Calculated properties

* Si(100)-(2×1), with one NH2 and one H on each dimer, and every NH2 on the same side of the row, band of the antisymmetric N-H stretch of NH2 bonded to Si (4 modes per cell) at the reacting site before the step N-H* + MoO2Cl2 → N-MoO2Cl* + HCl, 1.2 nm² cell: GGA-PBEsol (remark: not checked against measurements; rough, from few k-points) per-cell infrared absorption intensity summed over x and y in the surface plane 260 km/mol
* (101)-oriented alpha-cristobalite SiO2 with 4.9 Q3 Si-OH surface sites per nm², band of the umbrella of CH3 bonded to C (6 modes per cell) at the reacting site after the step O-H* + Mo(NtBu)2(NMe2)2 → O-Mo(NtBu)2(NMe2)* + HNMe2, cell covering 1.6 square nanometres: GGA-PBEsol (remark: not checked against measurements; the product may have lower forms; rough, from few k-points) per-cell infrared absorption intensity summed over x and y in the surface plane 55 km/mol
* β-Si3N4(0001) with 6.0 NH2/nm² and 6.0 NH/nm², band of the symmetric N-H stretch of hydrogen-bonded NH2 bonded to Hf and Si (one mode per cell) at the reacting site after the step N-H* + Hf(OMe)4 → N-Hf(OMe)3* + MeOH, cell covering 1.5 square nanometres: rev-vdW-DF2 (remark: not checked against measurements; the product may have lower forms) I_IR per cell (E ⊥ surface) 11 km/mol